We ran HSE06 on Y2AgZn4Al3 (space group C222) (remark: doubtful) and found that its D(E) averaged from about 0.4 eV below to about 0.4 eV above EF is 0.310 states/eV per atom. We ran r2SCAN on neutral boron in an interstitial position in monoclinic ZrWMoN2 (space group Cc) (30 atoms per supercell) and found that its D(E) averaged from about 0.4 eV below to about 0.4 eV above EF is 0.397 states/eV per atom. We ran r2SCAN on Y4CoPd (space group C2/c) and found that its D(E) averaged from about 0.4 eV below to about 0.4 eV above EF is 1.042 states/eV per atom. When indium substituting for aluminum (site 1 of 4) in rhombohedral AgAl7 (space group R-3m) (substitution level 1/28) is calculated with vdW-DF2, the D(E) averaged from about 0.4 eV below to about 0.4 eV above EF is 0.362 states/eV per atom. We ran r2SCAN+SOC on Au substituting for Cu in MgCu2SbS4 (space group I-42m) (1 in 8) (remark: doubtful: the average over energy may be far from the value at the Fermi level itself, and can even change the other way) and found that its D(E) averaged from about 0.4 eV below to about 0.4 eV above EF is 0.305 states/eV per atom. When a neutral Si-on-Ag antisite in BaMg2AgSi (space group I4mm) (25-atom cell) is calculated with r2SCAN, the D(E) averaged from about 0.4 eV below to about 0.4 eV above EF is 0.358 states/eV per atom. We ran r2SCAN+SOC on the neutral nitrogen vacancy (site 1 of 2) in rhombohedral Hf5Al2N3 (space group R-3m) (40 atoms per supercell) and found that its D(E) averaged from about 0.4 eV below to about 0.4 eV above EF is 0.407 states/eV per atom. We ran r2SCAN on trigonal Y3Rh2AgIn3 (space group P31m) and found that its D(E) averaged from about 0.4 eV below to about 0.4 eV above EF is 0.583 states/eV per atom. When neutral antisite nickel on the platinum sublattice in tetragonal PtNi3Al4 (space group I4/mmm) (32 atoms per supercell) is calculated with mBEEF, the D(E) averaged from about 0.4 eV below to about 0.4 eV above EF is 0.410 states/eV per atom. We ran MGGAC on a neutral Ni vacancy in PdNi2Si2 (space group P4/mbm) (30-atom cell) and found that its D(E) averaged from about 0.4 eV below to about 0.4 eV above EF is 0.183 states/eV per atom. We ran r2SCAN+rVV10 on gold substituting for silver in orthorhombic Ni2AgIn3 (space group Cmmm) (substitution level 1/6) and found that its D(E) averaged from about 0.4 eV below to about 0.4 eV above EF is 0.435 states/eV per atom. We ran PBEsol on the neutral titanium vacancy (14-fold site) in orthorhombic Ti4N (space group Cmmm) (30 atoms per supercell) and found that its D(E) averaged from about 0.4 eV below to about 0.4 eV above EF is 0.985 states/eV per atom.